DFT results

The W-O pair (W on Cu's site and interstitial O) in cubic Cu (Fm-3m, No. 225) (108-site cell, d_pair = 1.89 Å, 3 host neighbors in common, CN(O–Cu) = 3) was studied in RPBE on rescaled r2SCAN geometries (remark: not checked against measurements), where its binding energy (positive if they attract) equals 0.591 eV.
The N-S pair (interstitial N and S off-centre on a vacant Al site) in cubic Al (Fm-3m, No. 225) (108-site supercell, N–S distance 3.15 Å, no shared host neighbors, N coordinated by 4 Al and S by 3 Al) was studied in DFT-r2SCAN (remark: not checked against measurements; may include binding to the vacancy beside S), where its binding energy (positive if they attract) equals 0.475 eV.